diamond cubic Si [Fd-3m], As on Si's site next to interstitial F, charge +1, spin 1/2, about Cs symmetry, nucleus: Si with 4 Si at 2.35 to 2.36 Å, 4.4 Å from the atom with the most spin
functional: DD-PBE0 on HSE06 geometries
remark: this charge is never the stable one; probably depends on the cell's size
Voronoi spin population of the atom: 0.003 electrons

zinc-blende Si0.5Ge0.5, Si_i, an ordered alloy, charge +1, spin 1/2, about C1 symmetry, nucleus: Ge with 3 Si at 2.37 to 2.44 Å and 1 Ge at 2.49 Å, 3.5 Å from the atom with the most spin
functional: DFT-HSE06
remark: this charge is never the stable one; sensitive to the k-mesh
Voronoi spin population of the atom: 0.114 electrons
N_s↑ − N_s↓ in the atom's PAW sphere: 0.007 electrons
p-orbital spin population in the atom's PAW sphere: 0.061 electrons
d-orbital spin population in the atom's PAW sphere: 0.002 electrons

HfO2 [Pca21], vacancy of Hf next to a vacancy of O, charge -1, spin 1/2, on the O site with 3 Hf at a mean 2.10 Å, about C1 symmetry, nucleus: Hf with 7 O at 2.06 to 2.25 Å, 3.79 Å from the atom with the most spin
functional: DFT-HSE06
remark: this charge is never the stable one; the electron may be partly the host's own
Voronoi spin population of the atom: 0.003 electrons
d-orbital spin population in the atom's PAW sphere: 0.002 electrons

hexagonal La2O3, O_i, charge -1, spin 1/2, about C2h symmetry, nucleus: La with 7 O at 2.27 to 2.80 Å, 4.89 Å from the atom with the most spin, mean of 4 alike
functional: DFT-HSE06
remark: this charge is never the stable one
Voronoi spin population of the atom: 0.000 electrons

ZB GaAs, Ga_As, charge -1, spin 1/2, about C3v symmetry, nucleus: As with 4 Ga at 2.45 Å, 7.96 Å from the atom with the most spin, mean of 3 alike
functional: PBEsol on HSE06 geometries
Voronoi spin population of the atom: 0.010 electrons

rutile SnO2 [P42/mnm], Ti on Sn's site, charge +1, spin 1/2, about C2v symmetry, nucleus: Sn with 6 O at 2.06 to 2.09 Å, 4.2 Å from the atom with the most spin, mean of 4 alike
functional: DD-PBE0 on HSE06 geometries
Voronoi spin population of the atom: 0.000 electrons

4H-SiC, V_C–O_C, 4H polytype, charge +1, spin 1/2, on the hexagonal site of C and the quasi-cubic site of C, about Cs symmetry, nucleus: Si with 3 C at 1.87 to 1.91 Å and 1 Si at 2.62 Å, with the most spin, mean of 2 alike
functional: r²SCAN on HSE06 geometries
Voronoi spin population of the atom: 0.227 electrons

β-Si3N4 [P63/m], C on Si's site next to C on Si's site, charge -1, spin 1/2, about C1 symmetry, nucleus: Si with 4 N at 1.72 to 1.74 Å, 2.58 Å from the atom with the most spin
functional: PBEsol on HSE06 geometries
remark: this charge is never the stable one
Voronoi spin population of the atom: 0.033 electrons

zinc-blende GaP, V_P–V_Ga, charge +2, spin 1, about Cs symmetry, nucleus: P with 4 Ga at 2.36 to 2.38 Å, 6.61 Å from the atom with the most spin, mean of 2 alike
functional: PBEsol on HSE06 geometries
Voronoi spin population of the atom: 0.042 electrons

α-Al2O3 [R-3c], Y on Al's site, charge +1, spin 1/2, about C1 symmetry, nucleus: Al with 5 O at 1.79 to 2.00 Å, 2.34 Å from the atom with the most spin
functional: DD-PBE0 on HSE06 geometries
Voronoi spin population of the atom: -0.004 electrons

alpha-quartz SiO2 [P3_221], Al_Si–Al_Si, charge -1, spin 1/2, about C1 symmetry, nucleus: Si with 4 O at 1.58 to 1.63 Å, 3.59 Å from the atom with the most spin
functional: r²SCAN on HSE06 geometries
Voronoi spin population of the atom: 0.000 electrons

monoclinic ZrO2 [P21/c], Al on Zr's site, charge 0, spin 1/2, about C1 symmetry, nucleus: O with 3 Zr at 2.05 to 2.20 Å, 2.77 Å from the atom with the most spin
functional: r²SCAN on HSE06 geometries
remark: a lower, rearranged state exists
Voronoi spin population of the atom: 0.051 electrons